DFT results

Q: What does r²SCAN give for Br hopping between interstitial positions in tetragonal copper dialuminide (I4/mcm, no. 140) (highest saddle point for 3D diffusion, Br coordinated by 4 Al and 4 Cu, host Al displaced from lattice sites)?
A: The closest Br-Al contact is 2.38 angstrom, the closest Br-Cu contact is 2.45 angstrom and the Br–vacancy distance (vacancy on the nearest ideal Al site) is 0.37 angstrom.